Calculations on a cubic GaAs(110) slab with HSE06, as a correction to r²SCAN+rVV10 yield a HSE06 depth of the valence band maximum below the vacuum level of 5.27 eV and a HSE06 electron affinity of 3.66 eV. In the lab, it shows an ionisation energy of 5.5 eV (zinc blende, single crystal, (110) face, cleaved in UHV) and an electron affinity of 4.07 eV (single crystal, (110) face, photoelectric threshold minus gap).